{"compound": "PdCo2Fe", "space_group": "P4/mmm", "method": "r²SCAN", "net moment [μB/atom]": 1.75}
{"compound": "NaAl2Sb2O6F", "space_group": "R32", "method": "r²SCAN", "net moment [μB/atom]": 0.00}
{"compound": "Zr2Te5", "space_group": "C2/m", "method": "r²SCAN+rVV10", "net moment [μB/atom]": 0.00}
{"compound": "Ga2O3", "space_group": "I2_12_12_1", "method": "r²SCAN+U", "net moment [μB/atom]": 0.00}